DFT results

alpha-MgH2 by PET-OMAD-S (machine-learned potential) -> energy relative to the Pbcn phase 0.510 meV/atom